{"formula": "gamma-molybdenum monocarbide", "sg": "P-6m2", "case": "ruthenium atom occupying a molybdenum lattice site (Ru_Mo), 1-in-18 replacement", "xc": "vdW-DF3-opt2", "near-Fermi-level density of states (DOS, window half-width ≈ 0.4 eV) [states/eV per atom]": 0.215}